Computed values

Task: estimate the rVV10 result for a sheet of ScGeTe3 (P21/m) (1 layer).
Answer: formation enthalpy -0.50 eV per atom

Task: estimate the WC result for Ga2AlBAs4 (Cm) (remark: doubtful: it includes the strain energy of another functional's geometry).
Answer: formation enthalpy -0.16 eV per atom

Task: estimate the GGA-PBEsol result for BaSrZnBi2 (#36).
Answer: formation enthalpy -0.74 eV per atom

Q: What does LDA give for KTlSe2 (I4/mcm)?
A: The formation enthalpy is -0.74 eV per atom.

Task: estimate the MS0 result for TiNb3CN3 (#160) (remark: doubtful: it includes the strain energy of another functional's geometry).
Answer: formation enthalpy -1.09 eV per atom

Task: estimate the PET-OMat-S (machine-learned potential) result for BeTl2GeTe4 (#121).
Answer: formation enthalpy -0.24 eV per atom

Q: What does r²SCAN give for Hf2Zr3Al (#38)?
A: The formation enthalpy is -0.14 eV per atom.

Task: estimate the rev-vdW-DF2 result for Cd3PbS4 (Pm-3m).
Answer: formation enthalpy -0.59 eV per atom

Task: estimate the r²SCAN result for Hf3Ag (Pm-3n).
Answer: formation enthalpy 0.07 eV per atom

Q: What does MACE-MPA-0 (machine-learned potential) give for Na2Sc2TiSn3O12 (R3)?
A: The formation enthalpy is -2.46 eV per atom.

Q: What does r2SCAN+SOC give for ordered MoSe1.5Te0.25S0.25 (#1) (remark: doubtful: it includes the strain energy of another functional's geometry)?
A: The formation enthalpy is -0.61 eV per atom.

Task: estimate the HSE06 result for ZrTiN (#12) (remark: doubtful: it includes the strain energy of another functional's geometry).
Answer: formation enthalpy -1.32 eV per atom